HISS gives Sc3Rh4Zn (R-3m, #166) a calculated Eg of 0.00 eV. HSE12 predicts that V3Mo2Rh (P4/mmm) has a calculated Eg of 0.00 eV.